Simulation summary

Au2ZrCl6 (P-3m1) was studied in SCAN (remark: doubtful), where its harmonic average of the effective mass of holes over crystal directions equals 0.794 m0.

SrSnSb2O8 (C2/m) was studied in DFT-PBEsol (remark: doubtful: two programs disagree under PBEsol), where its harmonic average of the effective mass of holes over crystal directions equals 2.541 m0.

ZrTe2S6 (C2/m) was studied in TM (remark: doubtful), where its harmonic average of the effective mass of holes over crystal directions equals 0.363 m0.

Within DFT (LDA), KNaO (Cmce) (remark: doubtful) is found to have a harmonic average of the effective mass of holes over crystal directions of 3.043 m0.

Sr2Zr3O8 (C2/m) was studied in EV93, where its harmonic average of the effective mass of holes over crystal directions equals 2.428 m0.

MgGeZn2SO3 (Pmm2) was studied in DFT-PBEsol (remark: doubtful), where its harmonic average of the effective mass of holes over crystal directions equals 3.191 m0.

Within vdW-DF-cx, LiIn2AsS2 (I-4m2) is found to have a harmonic average of the effective mass of holes over crystal directions of 0.257 m0.

Within PBEsol+D3(BJ), Sr3Be3SbAs2H3 (R3) is found to have a harmonic average of the effective mass of holes over crystal directions of 0.940 m0.

Within optB88-vdW, SnHfS4 (R3m) (remark: doubtful: the gap is so narrow that the bands may be inverted) is found to have a harmonic average of the effective mass of holes over crystal directions of 0.497 m0.

Within DFT-PBEsol, ScIn2N3 (P-3m1) is found to have a harmonic average of the effective mass of holes over crystal directions of 0.404 m0, a G_Hill of 109.9 GPa, a Hill-averaged Young's modulus of 276.4 GPa, an elastic modulus C11 of 364.6 GPa and an elastic modulus C12 of 112.5 GPa.

Rb2Li2Cd2Se3S (C2) was studied in DFT-PBEsol, where its harmonic average of the effective mass of holes over crystal directions equals 0.516 m0, its G_Hill equals 13.02 GPa, its Hill-averaged Young's modulus equals 33.27 GPa, its highest Γ-point phonon frequency of the simulation cell equals 344.6 1/cm, its formation energy referenced to the I-4m2 phases of RbLiCdS2 and RbLiCdSe2 equals 2.401 meV/atom and its ν (Hill average) equals 0.277.

Within DFT-PBEsol, SrCO3 (Ama2) (remark: doubtful) is found to have a harmonic average of the effective mass of holes over crystal directions of 3.283 m0.

Within vdW-DF-C09, Ca3NbVO8 (Cm) (remark: doubtful) is found to have a harmonic average of the effective mass of holes over crystal directions of 2.386 m0.

Within r2SCAN+D3(BJ), SrHfV2O8 (P-3m1) (remark: doubtful) is found to have a harmonic average of the effective mass of holes over crystal directions of 2.110 m0.

ZnCdGe2P3As (P1) was studied in SG4, where its harmonic average of the effective mass of holes over crystal directions equals 0.161 m0.

chalcopyrite LiGaSe2 was studied in N12, where its harmonic average of the effective mass of holes over crystal directions equals 0.469 m0, its G_Hill equals 18.86 GPa, its Hill-averaged Young's modulus equals 48.73 GPa, its elastic modulus C11 equals 56.14 GPa, its elastic modulus C12 equals 25.02 GPa and its elastic modulus C13 equals 33.75 GPa.

Within DFT-PBEsol, SiSnGe2O8 (Imm2) is found to have a harmonic average of the effective mass of holes over crystal directions of 1.318 m0, a G_Hill of 122.9 GPa, a Hill-averaged Young's modulus of 312.8 GPa, a ν (Hill average) of 0.273 and a polycrystalline longitudinal sound velocity of 8.103 km/s.

LiNbSeO6 (R3) was studied in DFT-PBEsol (remark: doubtful: two programs disagree under PBEsol), where its harmonic average of the effective mass of holes over crystal directions equals 2.410 m0.

Ba2Sr2P2O (I4/mmm) was studied in mBEEF, where its harmonic average of the effective mass of holes over crystal directions equals 0.426 m0.

CsNbO3 (R3m) was studied in WC (remark: doubtful), where its harmonic average of the effective mass of holes over crystal directions equals 2.205 m0.

MgLu2O4 (Imma) was studied in hybrid DFT (HSE06) (remark: doubtful), where its harmonic average of the effective mass of holes over crystal directions equals 1.846 m0.

LaYPd2O5 (Pm) was studied in WC (remark: doubtful), where its harmonic average of the effective mass of holes over crystal directions equals 4.535 m0.

Within DFT-PBEsol, YIn4P5 (I-4m2) is found to have a harmonic average of the effective mass of holes over crystal directions of 0.363 m0, an elastic modulus C11 of 106.1 GPa, an elastic modulus C12 of 32.20 GPa, an elastic modulus C13 of 52.79 GPa and an elastic modulus C33 of 90.83 GPa.

Within mBEEF, ordered SnSe1.75S0.25 (R3m) is found to have a harmonic average of the effective mass of holes over crystal directions of 0.790 m0 and a formation energy referenced to the Fd-3m phases of SnS2 and SnSe2 of 2.454 meV/atom.

Within DFT-PBEsol, Ca4Ta2O9 (P6_3/m) is found to have a harmonic average of the effective mass of holes over crystal directions of 2.860 m0, a G_Hill of 50.56 GPa, a Hill-averaged Young's modulus of 131.0 GPa, an elastic modulus C11 of 215.0 GPa and an elastic modulus C12 of 104.2 GPa.

Within DFT-PBEsol, BeHgZn2S4 (I-42m) is found to have a harmonic average of the effective mass of holes over crystal directions of 0.469 m0, a G_Hill of 34.53 GPa, a Hill-averaged Young's modulus of 90.27 GPa, an elastic modulus C11 of 110.2 GPa and an elastic modulus C12 of 65.21 GPa.

KLiBe2Sb2 (P-3m1) was studied in DFT (r2SCAN), where its harmonic average of the effective mass of holes over crystal directions equals 0.288 m0.

Within rSCAN, Pb2TeBrCl (C2/m) is found to have a harmonic average of the effective mass of holes over crystal directions of 0.903 m0.

Within DFT (r2SCAN), Cd7S5Se2 (R3m) is found to have a harmonic average of the effective mass of holes over crystal directions of 0.406 m0.

Cu2SiS3 (Imm2) was studied in MS1 (remark: doubtful), where its harmonic average of the effective mass of holes over crystal directions equals 1.228 m0.

ordered BaSe0.75Te0.25 (I4/mmm) was studied in r2SCAN+D3(BJ), where its harmonic average of the effective mass of holes over crystal directions equals 0.490 m0.

Mg2In2IBr3Cl2 (Fmmm) was studied in DFT-PBEsol (remark: doubtful), where its harmonic average of the effective mass of holes over crystal directions equals 0.488 m0.